Task: estimate the r2SCAN+rVV10 result for the (001) surface of ferberite (FeWO4) [P2/c] (7.4 Å film).
Answer: magnetic moment 0.67 μB/atom

Task: estimate the DFT-PBEsol result for a (11$\bar{2}$0) slab of Cr$_4$AlGeC$_2$ [#187] (7.1 Å thin film).
Answer: magnetic moment 0.46 μB/atom

Q: What does DFT (r2SCAN) give for the (100) surface of Mg3MnO4 [I4/mmm] (10.6 Å film) (remark: not the ground state)?
A: The magnetic moment is 0.62 μB/atom.

Task: estimate the r2SCAN-L result for Li$_3$CoO [#166].
Answer: magnetic moment 0.40 μB/atom

Task: estimate the r2SCAN+rVV10 result for the (100) surface of FeCo5Ni2 [I4/mmm] (8.7 Å film).
Answer: magnetic moment 1.74 μB/atom

Q: What does DFT (r2SCAN) give for a (11$\bar{2}$0) slab of IrCo$_4$Pt [#164] (7.8 Å thin film)?
A: The magnetic moment is 1.44 μB/atom.

Task: estimate the optB86b-vdW result for a (111) slab of L12 Fe$_3$Ni (8.0 Å thin film).
Answer: magnetic moment 2.09 μB/atom

Task: estimate the DFT-PBEsol result for the (100) surface of UPS [P4/nmm] (7.4 Å film).
Answer: magnetic moment 0.61 μB/atom

Task: estimate the WC result for TaCrMo$_4$C$_4$ [#10].
Answer: magnetic moment 0.12 μB/atom

Q: What does HSEsol give for a (001) slab of MnNi$_2$ [#141] (10.8 Å thin film)?
A: The magnetic moment is 1.80 μB/atom.

Q: What does DFT (LDA) give for RhAg$_2$F$_8$ [#12]?
A: The magnetic moment is 0.13 μB/atom.

Task: estimate the HSE12s result for a (001) film of PtNi2 (about 11 Å thick, with Cu for the outermost Ni) (remark: doubtful: the cells may be in different spin or electronic states, so their differences needn't come from the stated change).
Answer: magnetic moment 0.48 μB/atom

Task: estimate the SOGGA result for a (101) slab of Fe$_2$PtAl$_3$ [#123] (11.0 Å thin film).
Answer: magnetic moment 0.25 μB/atom

Task: estimate the HISS result for a (10$\bar{1}$0) slab of CoPtF$_6$ [#148] (5.8 Å thin film).
Answer: magnetic moment 0.50 μB/atom

Q: What does DFT (r2SCAN) give for the (10-11) surface of IrCo [P-3m1] (4.4 Å film)?
A: The magnetic moment is 1.30 μB/atom.

Task: estimate the HSE12 result for a (100) slab of LuFe$_4$Ge$_2$ [#136] (3.5 Å thin film).
Answer: magnetic moment 1.61 μB/atom